DFT results

an unsupported 6-cation-layer HfO2 (101) slab cleaved from the tetragonal P42/nmc phase (indexed on a 3.6 × 3.6 × 5.2 Å cell, bare, doped with 1 La for Hf and 1 interstitial H per 45 Å² cell, dopants in the outermost cation layer) was studied in r2SCAN+rVV10 (remark: this method missed its lab check; the doped film is only metastable; the doped film is only metastable with the dopants in the middle), where its segregation energy E_seg relative to the centre of the film (negative if favourable) equals -3.114 eV per La.